ωB97X-D3(BJ) run on gaseous AlF(OH)2⁻, doublet, anion of: fluorodihydroxoaluminium finished: minimum hydroxo ligand spin population (Hirshfeld) = 0.07, highest sum of Hirshfeld atomic spin populations over one hydroxo ligand = 0.09
ωB97X-D3(BJ) run on gaseous GaMe(OH)2⁻, doublet, anion of: dihydroxo(methyl)gallium finished: minimum hydroxo ligand spin population (Hirshfeld) = 0.07, highest sum of Hirshfeld atomic spin populations over one hydroxo ligand = 0.09
ωB97X-D3(BJ) run on gaseous GaCl(OH)2⁻, doublet, anion of: chlorodihydroxogallium finished: minimum hydroxo ligand spin population (Hirshfeld) = 0.08, highest sum of Hirshfeld atomic spin populations over one hydroxo ligand = 0.09